First-principles data

Ru(cymene)(chd) adsorbed on Ru(10-15) precovered with 0.6 cymene per nm², 1.69 nm² cell, chd: 1,3-cyclohexadiene, cymene: p-cymene; rev-vdW-DF2 (remark: an adsorbate's ring lies on the surface, and has nearly left its metal; it may split as it lands; the search may have missed a lower arrangement of the layer); net charge of the adsorbed species by Bader analysis: -0.86 e; ΔWF on adsorption: -0.59 eV; highest-frequency harmonic mode of the adsorbate: 3060 cm-1